According to r2SCAN, V10Si6N [P-31m] has a mean Bader charge (V) of 0.92 e, a mean Bader charge (Si) of -1.25 e and a mean Bader charge (N) of -1.68 e.

At the r2SCAN+rVV10 level, KAcSeS [R3m, rhombohedral] shows a mean Bader charge (K) of 0.81 e, a mean Bader charge (Ac) of 2.03 e, a mean Bader charge (Se) of -1.40 e and a mean Bader charge (S) of -1.44 e.

At the r2SCAN level, CaB2S4 [P2_1/c, monoclinic] shows a mean Bader charge (Ca) of 1.57 e, a mean Bader charge (B) of 1.65 e and a mean Bader charge (S) of -1.22 e.

At the r2SCAN level, Mg8Ag6In [R-3, rhombohedral] shows a mean Bader charge (Mg) of 1.46 e, a mean Bader charge (Ag) of -1.95 e and a mean Bader charge (In) of 0.04 e.